When the (101) face of Cr1 N1 Nb1 [No. 129] (11.1 Å thin film) is calculated with HISS, the work function is 4.04 eV.
When the (101) face of Al1 V3 W2 [No. 123] (11.7 Å thin film) is calculated with OFR2, the work function is 3.73 eV.
We ran r2SCAN meta-GGA on the (10-10) face of Cu2 Ga1 Pt1 Sc4 [No. 166] (5.3 Å thin film) and found that its work function is 3.46 eV.
We ran MGGAC on the (110) face of In3 Mg4 [No. 71] (7.8 Å thin film) and found that its work function is 3.89 eV.
We ran DFT (PBEsol) on the (001) face of ordered CdS0.5Se0.5 [No. 59] (7.8 Å thin film) and found that its work function is 4.95 eV.
When the (11-20) face of Na1 Rh1 Se2 [No. 166] (5.7 Å thin film) is calculated with HSE06 hybrid DFT (remark: doubtful), the work function is 4.58 eV.
When the (101) face of Ca1 Ni4 Sn2 [No. 140] (5.4 Å thin film) is calculated with DFT (PBEsol), the work function is 3.85 eV.
We ran r2SCAN+SOC on the (100) face of Ag3 Ca1 In1 [No. 107] (8.2 Å thin film) and found that its work function is 3.74 eV.
When a sheet of Sb1 Te2 Ti2 [No. 166] (3 monolayers) is calculated with r2SCAN+D3(BJ), the work function is 4.83 eV.
When the (001) face of Ga1 Ti1 [No. 141] (9.6 Å thin film) is calculated with HSE06 hybrid DFT, the work function is 3.58 eV.
We ran HSE06 hybrid DFT on the (10-10) face of S3 Sc2 Y1 [No. 164] (12.9 Å thin film) and found that its work function is 3.70 eV.
When the (001) face of Fe1 Ir3 Ru1 [No. 12] (10.2 Å thin film) is calculated with r2SCAN meta-GGA (remark: doubtful), the work function is 5.27 eV.